{"formula": "bcc Nb (111)/cubic Na₂S (111) junction", "xc": "r²SCAN+rVV10", "remark": "this method failed a lab check: work of separation", "interface separation energy [J m-2]": 1.49}
{"formula": "HfNI on WS2", "xc": "r²SCAN+rVV10", "binding energy Eb [meV/Å^2]": 16.8, "separation between the two sheets [angstrom]": 3.56, "interface dipole [eV]": -0.0888}
{"formula": "bcc Nb (110)/orthorhombic Ag₂BaSnSe₄ (010) junction", "xc": "r²SCAN+rVV10", "shortest distance across the interface [angstrom]": 2.56, "interface dipole [eV]": -0.223}
{"formula": "a-HfO₂ with a Ti₃Tc overlayer", "xc": "r²SCAN", "remark": "a learned potential made the glass", "vacuum WF of the gate electrode with the dielectric removed [eV]": 3.62, "unrelaxed work of adhesion [J m-2]": 3.95}
{"formula": "monoclinic CuNbO₃ (110)/tetragonal TeO₂ (101) junction", "xc": "r²SCAN+rVV10", "interface separation energy [J m-2]": 0.752, "shortest distance across the interface [angstrom]": 1.87, "interface dipole [eV]": 1.10}
{"formula": "film of Ta (110) on bixbyite-type Y₂O₃ (110)", "xc": "r²SCAN+rVV10", "separation between the metal and substrate slabs [angstrom]": 2.26}
{"formula": "Mo₂Ga₂C", "sg": "P6₃/mmc", "xc": "r²SCAN", "in-plane strain for the best match to the AlN(0001) substrate without symmetry breaking [%]": 1.9, "area of the smallest interface cell matching the AlN(0001) substrate to within 2% [Å²]": 8, "ε_misfit for the best simple lattice match to AlN(0001) without symmetry breaking [%]": 1.9, "misfit strain for the best simple lattice match to AlN(0001) [%]": 1.9}
{"formula": "P42/nmc HfO2(101) on R-3m Sb2Te3(0001)", "xc": "r²SCAN+rVV10", "interface separation energy [J m-2]": 0.420, "shortest distance across the interface [angstrom]": 2.92, "interface dipole [eV]": 0.174}